Calculated properties

[r2SCAN+D4] Ga₂Te₅ (C2/m), nanosheet, 2-layer stack: E_vac − E_CBM = 4.15 eV
[DFT-r2SCAN] BaBi2O6 (P-31m), (11-20) surface, 5.6 Å film: E_vac − E_CBM = 5.82 eV
[HLE16] CaO₂, (001)-oriented film, ≈14 Å thick, Ca → Mg substitution at the outermost Ca sites: E_vac − E_CBM = 4.30 eV
[mTASK] BaHfP₂(112̄0) surface (R3̄m), 5.8-Å-thick slab: E_vac − E_CBM = 2.51 eV
[DFT-PBEsol] SnSi₆C(010) surface (Cm), 7.3-Å-thick slab: E_vac − E_CBM = 4.53 eV
[HSEsol] Ga₂AlP₃(010) surface (Cc), 17.3-Å-thick slab: E_vac − E_CBM = 4.16 eV
[TASK] HfSnS4 (P21/m), sheet, 1 layer: E_vac − E_CBM = 4.85 eV
[HISS] RbCl₂(100) surface (I4/mmm), 6.7-Å-thick slab: E_vac − E_CBM = 2.77 eV
[LAK] AsP₅, nanosheet (remark: doubtful): E_vac − E_CBM = 4.00 eV
[r2SCAN+D3(BJ)] Mo₂SSeTe₂ (Cm), nanosheet, 1L (remark: doubtful): E_vac − E_CBM = 3.96 eV
[DFT-HSE06] YScCSe(112̄0) surface (R3m), 5.4-Å-thick slab: E_vac − E_CBM = 2.68 eV
[DFT-r2SCAN] GaAlCl₄(001) surface (P2₁/c), 9.4-Å-thick slab: E_vac − E_CBM = 2.55 eV